Calculated properties

Calculations on F on O's site next to interstitial H in theta-Al2O3 (C2/m) (charge +1, spin 1/2, on the O site with 3 Al at a mean 1.83 Å, about C1 symmetry, nucleus: O with 4 Al at 1.82 to 2.02 Å, 2.3 Å from the atom with the most spin) with PBEsol on HSE06 geometries (remark: this charge is never the stable one) yield an isotropic ¹⁷O hyperfine constant A_iso of -16.5 MHz, a ¹⁷O dipolar hyperfine coupling T (A∥ = a_iso + 2T) of -3.97 MHz, a ¹⁷O quadrupolar coupling constant C_Q of -0.99 MHz and a net unpaired spin inside the atomic Voronoi polyhedron of 0.024 electrons.
Calculations on Lu on Hf's site next to Lu on Hf's site in monoclinic HfO2 (P21/c) (charge -1, spin 1/2, about C1 symmetry, nucleus: O with 2 Hf at 2.00 to 2.09 Å and 1 Lu at 2.16 Å, 2.81 Å from the atom with the most spin) with DFT-HSE06 (remark: this charge is never the stable one) yield an isotropic ¹⁷O hyperfine constant A_iso of -5.38 MHz, a ¹⁷O dipolar hyperfine coupling T (A∥ = a_iso + 2T) of -4.75 MHz, a ¹⁷O quadrupolar coupling constant C_Q of 1.03 MHz, an asymmetry of the EFG tensor of 0.19, a net unpaired spin inside the atomic Voronoi polyhedron of 0.026 electrons and a N_s↑ − N_s↓ in the atom's PAW sphere of 0.001 electrons.